## BaNd2S4 (space group Pnma)
r²SCAN+rVV10 results
shear modulus μ: 27.7 GPa
modulus of elasticity in tension: 69.3 GPa
Poisson ratio (ν): 0.25
density: 4.92 g/cm3
bulk modulus of elasticity: 38.9 GPa
elastic anisotropy (universal index): 1.3
experimental value: density = 4.83 g/cm³ (CaFe2O4 type, X-ray density)

## Ca2Au3Ga (space group Pmm2)
r2SCAN meta-GGA results
mean atoms-in-molecules (AIM) basin volume for Ca: 13.7 Å3
mean atoms-in-molecules (AIM) basin volume for Au: 28.4 Å3
mean atoms-in-molecules (AIM) basin volume for Ga: 20.9 Å3

## Na3Mn2PuS6 (space group C2/m)
r2SCAN meta-GGA results
n(Mn 3d) per atom summed over filled states: 5.2
occupied Mn 3d band centre relative to EF: -3.26 eV
n(Pu 6d) per atom summed over filled states: 2.4
n(Pu 5f) per atom summed over filled states: 5.1
occupied Pu 5f band centre relative to EF: -1.51 eV
n(S 3p) per atom summed over filled states: 4.9

## KSrMoCl6 (space group P-31c)
HSE06 hybrid DFT results
calculated VBM–CBM gap: 3.8 eV

## MnTi(BO3)2 (space group R-3)
GW (G₀W₀@r²SCAN) results
calculated VBM–CBM gap: 3.5 eV

## Li2Tl2PuSe4 (space group C2/m)
r²SCAN+rVV10 results
CBM effective mass: 6.20 m0

## Ca2MgSb2 (space group Cmc21)
HSE06 hybrid DFT results
calculated smallest direct gap: 1.34 eV
calculated energy gap including spin-orbit interaction: 0.85 eV
calculated smallest direct gap including spin–orbit coupling (SOC): 1.23 eV

## Zr2AgIn5 (space group Pbam)
r2SCAN meta-GGA results
CIELAB lightness L*: 81
a*: -3
CIELAB b* (+ yellow, − blue): 2
C*: 4

## BaSrMgZn (space group F-43m)
r2SCAN meta-GGA results
n(Ba 5p) per atom summed over filled states: 6.0
occupied Ba 5p band centre relative to EF: -14.00 eV
n(Zn 3d) per atom summed over filled states: 10
occupied Zn 3d band centre relative to EF: -7.08 eV

## Nb2WO7F (space group Cmmm)
HSE06 hybrid DFT results
calculated smallest direct gap: 0.33 eV

## TlMn2Cl5 (space group Cmcm)
r²SCAN+U+rVV10 results
calculated smallest direct gap: 4.23 eV
calculated energy gap including spin-orbit interaction: 4.11 eV

## Y2MgCu (space group P4/mmm)
r2SCAN meta-GGA results
calculated VBM–CBM gap: 0.0 eV

## Ni8Ga2P (space group Immm)
r2SCAN meta-GGA results
real part ε1 of the complex permittivity for 633 nm light: -6.4
imaginary part of the relative permittivity at 633 nm: 16

## tungsten disulfide (space group P-6m2)
r²SCAN+rVV10 results
calculated volume deformation potential of the minimum direct band gap: -0.76 eV
bulk modulus of elasticity: 30.1 GPa
experimental value: WS2 (P63/mmc): bulk modulus = 61 GPa

## Sr2Ag6InGa (space group C2/m)
r2SCAN meta-GGA results
n(Ag 4d) per atom summed over filled states: 9.8
occupied Ag 4d band centre relative to EF: -5.04 eV
n(In 5s) per atom summed over filled states: 1.5
occupied In 5s band centre relative to EF: -5.81 eV
n(In 5p) per atom summed over filled states: 3.0
occupied In 5p band centre relative to EF: -2.07 eV

## TlBSe3 (space group Cc)
r2SCAN meta-GGA results
rate of change of the band gap with pressure: -90.1 meV/GPa
calculated derivative of the band gap with respect to ln V: 1.74 eV
calculated volume deformation potential of the minimum direct band gap: 0.83 eV
bulk modulus of elasticity: 19.3 GPa

## CsBaSbSe4 (space group P21/m)
r²SCAN+rVV10 results
calculated VBM–CBM gap: 1.5 eV

## ordered Sr0.25Ca0.75Zn2 (space group R3m)
r2SCAN meta-GGA results
average interband dielectric loss factor ε″ over the 800–2500 nm band: 37

## face-centered cubic gadolinium
r2SCAN meta-GGA results
remark: metallic, and in good metals electrons carry most of the heat
Pugh's ratio B/G: 1.84
speed of sound (longitudinal): 2.80 km/s
transverse acoustic velocity: 1.57 km/s
average speed of sound: 1.75 km/s
θ_Debye: 159 K
minimum lattice thermal conductivity κ_min: 0.31 W/m·K
experimental value: Gd (P63/mmc): longitudinal speed of sound = 3 km/s, transverse speed of sound = 1.677 km/s (293 K), Debye temperature = 152 K (calorimetric, fit where Cv is about half the Dulong-Petit value)

## La2CuPtO6 (space group C2/m)
r²SCAN+U results
mean atoms-in-molecules (AIM) basin volume for La: 17.9 Å3
mean atoms-in-molecules (AIM) basin volume for Cu: 8.7 Å3
mean atoms-in-molecules (AIM) basin volume for Pt: 12.3 Å3
mean atoms-in-molecules (AIM) basin volume for O: 11.6 Å3

## Li2SrPuCl8 (space group P2/m)
r²SCAN+rVV10 shifted to the HSE06 gap results
n (λ = 589 nm, E at 42° to a): 1.77
nb(589 nm): 1.82
n at 589 nm along the indicatrix axis 38° from the crystallographic c axis: 1.92

## Mg(CH2N5)2·4H2O (space group P-1)
r²SCAN+rVV10 results
ΔHf: -0.6 eV/atom

## Y6SnAs2S3 (space group C2/m)
r2SCAN meta-GGA results
CIELAB lightness L*: 60
a*: 2
CIELAB b* (+ yellow, − blue): -3
C*: 4

## Zr3PdPt2Zn2In (space group Amm2)
r2SCAN meta-GGA results
mean Bader charge on zirconium atoms: 1.72 e
mean Bader charge on palladium atoms: -1.15 e
mean Bader charge on platinum atoms: -1.96 e
mean Bader charge on zinc atoms: -0.05 e
mean Bader charge on indium atoms: 0.01 e

## Hf2ZrSi (space group Cmcm)
r2SCAN meta-GGA results
Hf-site Vzz: -4.70 ×10²¹ V/m²
electric field gradient asymmetry η at the hafnium nucleus: 0.77
Hf NQCC (absolute value): 383 MHz
highest NQR transition frequency for Hf: 76.9 MHz
Zr-site Vzz: -7.82 ×10²¹ V/m²
electric field gradient asymmetry η at the zirconium nucleus: 0.33

## NiRu3Al4 (space group Pmmm)
r2SCAN meta-GGA results
Ni-site Vzz: 1.74 ×10²¹ V/m²
electric field gradient asymmetry η at the nickel nucleus: 0.76
Ni NQCC (absolute value): 6.81 MHz
highest NQR transition frequency for Ni: 3.71 MHz

## Ca4PtGe3 (space group Pmm2)
r2SCAN meta-GGA results
reflectance at a wavelength of 450 nm: 42 %
reflectance at a wavelength of 550 nm: 44 %
reflectance at a wavelength of 633 nm: 39 %
reflectance at a wavelength of 650 nm: 39 %

## C38H24Co2N6O10 (space group P-1)
r²SCAN+rVV10 results
net magnetization: 0.090 T

## K4ThSe4 (space group C2/m)
r²SCAN+rVV10 shifted to the HSE06 gap results
calculated absorption threshold measured from the band-gap energy: 0.16 eV
threshold energy for direct absorption of 10 per micrometer: 3.48 eV
absorption coefficient at 589 nm from direct transitions: 0.00 per μm
maximum theoretical PV efficiency for a 0.5-micrometer-thick absorber (direct absorption only): 6.5 %

## Ti3Ni3GeSi2 (space group P-62m)
r2SCAN meta-GGA results
mean atoms-in-molecules (AIM) basin volume for Ti: 9.9 Å3
mean atoms-in-molecules (AIM) basin volume for Ni: 13.5 Å3
mean atoms-in-molecules (AIM) basin volume for Ge: 16.1 Å3
mean atoms-in-molecules (AIM) basin volume for Si: 16.4 Å3

## La2RhPt9 (space group Cmmm)
r2SCAN meta-GGA results
nearest-neighbour bond length d(Rh–Pt): 2.67 angstrom
smallest platinum–platinum separation d_min: 2.69 angstrom
nearest-neighbour bond length d(La–Pt): 3.12 angstrom

## RhAu2Zn5 (space group I4/mmm)
r2SCAN meta-GGA results
partial DOS of Rh 4d states at EF per eV and Rh atom: 0.44
partial DOS of Au 5d states at EF per eV and Au atom: 0.062
partial DOS of Zn 3d states at EF per eV and Zn atom: 0.005